Calculations on gaseous Rh(CO)3(NO)⁺ (doublet, cation of: tricarbonyl(nitrosyl)rhodium) with ωB97X-D3(BJ) yield a maximum C-Rh-N angle of 177 deg.